Crystal & Space group & Case & Theory & Remark & Result \\
\hline
zinc-blende boron phosphide & - & substitutional Mo on the B site, charge +1, 2 unpaired electrons, no free-carrier scattering, 1e20 defects/cm³ & PBEsol (partly with r2SCAN force constants) + T-matrix and Boltzmann transport & the same calculation in r2SCAN missed its lab check on dopants that give free carriers; leaves out scattering by the defect's spin or reorientation; from a small supercell, whose images affect the defect strongly & mean phonon-defect scattering rate from the force-constant change alone (1.5 THz) 0.22 ns⁻¹; mean phonon-defect scattering rate from the force-constant change alone (2 THz) 0.76 ns⁻¹; mean phonon-defect scattering rate from the force-constant change alone (3 THz) 5.0 ns⁻¹; mean phonon-defect scattering rate from the force-constant change alone (4 THz) 38 ns⁻¹; mean phonon-defect scattering rate from the force-constant change alone (6 THz) 160 ns⁻¹; mean phonon-defect scattering rate from the force-constant change alone (8 THz) 160 ns⁻¹ \\
3C-silicon carbide & F-43m & substitutional Mn on the Si site, charge +1, 2 unpaired electrons, no free-carrier scattering, 1e20 defects/cm³ & HSE06 (partly with r2SCAN force constants) + T-matrix and Boltzmann transport & the same calculation in r2SCAN missed its lab check on dopants that give free carriers; the defect's scattering is probably a little low; leaves out scattering by the defect's spin or reorientation; from a small supercell, whose images affect the defect strongly & mean phonon-defect scattering rate from the force-constant change alone (2 THz) 0.077 ns⁻¹; mean phonon-defect scattering rate from the force-constant change alone (3 THz) 0.41 ns⁻¹; mean phonon-defect scattering rate from the force-constant change alone (4 THz) 1.4 ns⁻¹; mean phonon-defect scattering rate from the force-constant change alone (6 THz) 7.5 ns⁻¹; mean phonon-defect scattering rate from the force-constant change alone (8 THz) 50 ns⁻¹; mean phonon-defect scattering rate from the force-constant change alone (12 THz) 45 ns⁻¹ \\
Ge (germanium) & - & O on a lattice site, charge -1, 1 unpaired electron, O relaxed off the site, like an interstitial beside a vacancy, no free-carrier scattering, 1e20 defects/cm³ & r2SCAN + T-matrix and Boltzmann transport & this method missed its lab check on dopants that give free carriers; leaves out scattering by the defect's spin or reorientation; rough, as an atom is too loosely held to be harmonic & mean phonon-defect scattering rate from the force-constant change alone (0.5 THz) 1.2 ns⁻¹; mean phonon-defect scattering rate from the force-constant change alone (1 THz) 5.1 ns⁻¹; mean phonon-defect scattering rate from the force-constant change alone (1.5 THz) 80 ns⁻¹; mean phonon-defect scattering rate from the force-constant change alone (2 THz) 110 ns⁻¹; mean phonon-defect scattering rate from the force-constant change alone (3 THz) 89 ns⁻¹; mean phonon-defect scattering rate from the force-constant change alone (4 THz) 65 ns⁻¹ \\
monoclinic gallium(III) oxide & - & substitutional Pt on the Ga site, octahedral Ga site, charge +1, no free-carrier scattering, 1e20 defects/cm³ & HSE06 (partly with r2SCAN force constants) + T-matrix and Boltzmann transport & the same calculation in r2SCAN missed its lab check on dopants that give free carriers; the defect's scattering is probably a little low & mean phonon-defect scattering rate from the force-constant change alone (1.5 THz) 0.58 ns⁻¹; mean phonon-defect scattering rate from the force-constant change alone (2 THz) 2.6 ns⁻¹; mean phonon-defect scattering rate from the force-constant change alone (3 THz) 9.9 ns⁻¹; mean phonon-defect scattering rate from the force-constant change alone (4 THz) 38 ns⁻¹; mean phonon-defect scattering rate from the force-constant change alone (6 THz) 50 ns⁻¹ \\
C (carbon) & Fd-3m & Cu interstitial, charge +1, no free-carrier scattering, 1e20 defects/cm³ & PBEsol (partly with r2SCAN force constants) + T-matrix and Boltzmann transport & the same calculation in r2SCAN missed its lab check on dopants that give free carriers; from a small supercell, whose images affect the defect strongly; rough, as a distortion around the defect is nearly unstable & mean phonon-defect scattering rate from the force-constant change alone (4 THz) 2400 ns⁻¹; mean phonon-defect scattering rate from the force-constant change alone (6 THz) 290 ns⁻¹; mean phonon-defect scattering rate from the force-constant change alone (8 THz) 180 ns⁻¹; mean phonon-defect scattering rate from the force-constant change alone (12 THz) 130 ns⁻¹; mean phonon-defect scattering rate from the force-constant change alone (16 THz) 230 ns⁻¹; mean phonon-defect scattering rate from the force-constant change alone (24 THz) 240 ns⁻¹ \\
β-silicon nitride & - & substitutional P on the N site, 6h N site, charge +1, 1 unpaired electron, no free-carrier scattering, 1e20 defects/cm³ & HSE06 (partly with r2SCAN force constants) + T-matrix and Boltzmann transport & the same calculation in r2SCAN missed its lab check on dopants that give free carriers; the defect's scattering is probably a little low; leaves out scattering by the defect's spin or reorientation; this method makes the pure crystal's conductivity far too high & mean phonon-defect scattering rate from the force-constant change alone (2 THz) 2.6 ns⁻¹; mean phonon-defect scattering rate from the force-constant change alone (3 THz) 74 ns⁻¹; mean phonon-defect scattering rate from the force-constant change alone (4 THz) 210 ns⁻¹; mean phonon-defect scattering rate from the force-constant change alone (6 THz) 110 ns⁻¹; mean phonon-defect scattering rate from the force-constant change alone (8 THz) 120 ns⁻¹; mean phonon-defect scattering rate from the force-constant change alone (12 THz) 120 ns⁻¹ \\
ZnInGaO4 (indium gallium zinc oxide) & R3m & substitutional vanadium on the Ga site, ordered model, charge +2, no free-carrier scattering, 1e20 defects/cm³ & r2SCAN + T-matrix and Boltzmann transport & this method missed its lab check on dopants that give free carriers; the defect's scattering is probably a little low; the real, disordered material conducts heat much less well & mean phonon-defect scattering rate from the force-constant change alone (0.5 THz) 0.0099 ns⁻¹; mean phonon-defect scattering rate from the force-constant change alone (1 THz) 0.14 ns⁻¹; mean phonon-defect scattering rate from the force-constant change alone (1.5 THz) 0.65 ns⁻¹; mean phonon-defect scattering rate from the force-constant change alone (2 THz) 2.3 ns⁻¹; mean phonon-defect scattering rate from the force-constant change alone (3 THz) 31 ns⁻¹; mean phonon-defect scattering rate from the force-constant change alone (4 THz) 44 ns⁻¹ \\
GaAs (gallium(III) arsenide) & - & substitutional vanadium on the Ga site, neutral, 2 unpaired electrons, 1e20 defects/cm³ & r2SCAN + T-matrix and Boltzmann transport & this method missed its lab check; leaves out scattering by the defect's spin or reorientation & mean phonon-defect scattering rate from the force-constant change alone (0.5 THz) 0.020 ns⁻¹; mean phonon-defect scattering rate from the force-constant change alone (1 THz) 0.40 ns⁻¹; mean phonon-defect scattering rate from the force-constant change alone (1.5 THz) 3.0 ns⁻¹; mean phonon-defect scattering rate from the force-constant change alone (2 THz) 16 ns⁻¹; mean phonon-defect scattering rate from the force-constant change alone (3 THz) 16 ns⁻¹; mean phonon-defect scattering rate from the force-constant change alone (4 THz) 1.6 ns⁻¹ \\
bixbyite indium(III) oxide & - & Fe interstitial, charge +2, 4 unpaired electrons, no free-carrier scattering, 1e20 defects/cm³ & r2SCAN + T-matrix and Boltzmann transport & this method missed its lab check on dopants that give free carriers; the defect's scattering is probably a little low; leaves out scattering by the defect's spin or reorientation; rough, as an atom is too loosely held to be harmonic & mean phonon-defect scattering rate from the force-constant change alone (0.5 THz) 0.36 ns⁻¹; mean phonon-defect scattering rate from the force-constant change alone (1 THz) 32 ns⁻¹; mean phonon-defect scattering rate from the force-constant change alone (1.5 THz) 75 ns⁻¹; mean phonon-defect scattering rate from the force-constant change alone (2 THz) 170 ns⁻¹; mean phonon-defect scattering rate from the force-constant change alone (3 THz) 110 ns⁻¹; mean phonon-defect scattering rate from the force-constant change alone (4 THz) 90 ns⁻¹ \\
AlN (aluminum nitride) & - & substitutional Sb on the Al site, charge -2, no free-carrier scattering, 1e20 defects/cm³ & HSE06 (partly with r2SCAN force constants) + T-matrix and Boltzmann transport & the same calculation in r2SCAN missed its lab check on dopants that give free carriers; the defect's scattering is probably a little low; from a small supercell, whose images affect the defect strongly & mean phonon-defect scattering rate from the force-constant change alone (2 THz) 2.7 ns⁻¹; mean phonon-defect scattering rate from the force-constant change alone (3 THz) 40 ns⁻¹; mean phonon-defect scattering rate from the force-constant change alone (4 THz) 180 ns⁻¹; mean phonon-defect scattering rate from the force-constant change alone (6 THz) 190 ns⁻¹; mean phonon-defect scattering rate from the force-constant change alone (8 THz) 200 ns⁻¹; mean phonon-defect scattering rate from the force-constant change alone (12 THz) 160 ns⁻¹ \\
zinc-blende boron nitride & - & Al interstitial, charge +3, no free-carrier scattering, 1e20 defects/cm³ & PBEsol (partly with r2SCAN force constants) + T-matrix and Boltzmann transport & the same calculation in r2SCAN missed its lab check on dopants that give free carriers; the defect's scattering is probably a little low & mean phonon-defect scattering rate from the force-constant change alone (3 THz) 0.44 ns⁻¹; mean phonon-defect scattering rate from the force-constant change alone (4 THz) 1.4 ns⁻¹; mean phonon-defect scattering rate from the force-constant change alone (6 THz) 7.2 ns⁻¹; mean phonon-defect scattering rate from the force-constant change alone (8 THz) 25 ns⁻¹; mean phonon-defect scattering rate from the force-constant change alone (12 THz) 210 ns⁻¹; mean phonon-defect scattering rate from the force-constant change alone (16 THz) 280 ns⁻¹ \\
ZnO (zinc(II) oxide) & - & H interstitial, charge +1, no free-carrier scattering, 1e20 defects/cm³ & PBEsol (partly with r2SCAN force constants) + T-matrix and Boltzmann transport & the same calculation in r2SCAN missed its lab check on dopants that give free carriers; the defect's scattering is probably a little low; the longest shear waves are probably too slow; rough, as an atom is too loosely held to be harmonic & mean phonon-defect scattering rate from the force-constant change alone (0.5 THz) 0.26 ns⁻¹; mean phonon-defect scattering rate from the force-constant change alone (1 THz) 6.8 ns⁻¹ \\
GaN (gallium(III) nitride) & - & substitutional Fe on the Ga site, neutral, 5 unpaired electrons, 1e20 defects/cm³ & HSE06 (partly with r2SCAN force constants) + T-matrix and Boltzmann transport & the same calculation in r2SCAN missed its lab check; leaves out scattering by the defect's spin or reorientation & mean phonon-defect scattering rate from the force-constant change alone (1 THz) 0.0099 ns⁻¹; mean phonon-defect scattering rate from the force-constant change alone (1.5 THz) 0.048 ns⁻¹; mean phonon-defect scattering rate from the force-constant change alone (2 THz) 0.14 ns⁻¹; mean phonon-defect scattering rate from the force-constant change alone (3 THz) 0.58 ns⁻¹; mean phonon-defect scattering rate from the force-constant change alone (4 THz) 1.9 ns⁻¹; mean phonon-defect scattering rate from the force-constant change alone (6 THz) 3.4 ns⁻¹ \\
alpha-aluminum oxide & R-3c & substitutional Pd on the Al site, charge +1, no free-carrier scattering, 1e20 defects/cm³ & r2SCAN + T-matrix and Boltzmann transport & this method missed its lab check on dopants that give free carriers; the defect's scattering is probably a little low & mean phonon-defect scattering rate from the force-constant change alone (2 THz) 0.20 ns⁻¹; mean phonon-defect scattering rate from the force-constant change alone (3 THz) 1.1 ns⁻¹; mean phonon-defect scattering rate from the force-constant change alone (4 THz) 3.4 ns⁻¹; mean phonon-defect scattering rate from the force-constant change alone (6 THz) 16 ns⁻¹; mean phonon-defect scattering rate from the force-constant change alone (8 THz) 34 ns⁻¹; mean phonon-defect scattering rate from the force-constant change alone (12 THz) 87 ns⁻¹ \\